Computed values

C15 CaPt2 by G0W0@r²SCAN -> G0W0 quasiparticle lifetime of electrons 2 eV above the Fermi level 7.3 fs, electron inelastic mean free path λ at 2 eV in the G0W0 approximation 3.5 nm, electron inelastic mean free path λ at 5 eV in the G0W0 approximation 1.07 nm, τ_h at 2 eV (G₀W₀) 6.6 fs, hot-hole inelastic mean free path λ_h at 2 eV from one-shot GW 1.9 nm
Sc5NbRu6 in P-3m1, start: r²SCAN by G0W0@r²SCAN -> G0W0 quasiparticle lifetime of electrons 2 eV above the Fermi level 13.5 fs, electron inelastic mean free path λ at 2 eV in the G0W0 approximation 3.0 nm, τ_h at 2 eV (G₀W₀) 5.1 fs, hot-hole inelastic mean free path λ_h at 2 eV from one-shot GW 1.1 nm, electron inelastic mean free path λ at 5 eV in the G0W0 approximation 0.8 nm